Within DFT (r2SCAN), Co2 Cu1 S4 V1 in Cmm2 is found to have a largest atomic magnetic moment of 1.72 Bohr magnetons, a μ_0M of 0.00 T and a lowest energy among non-FM spin configurations, referenced to FM of -18 meV per magnetic atom.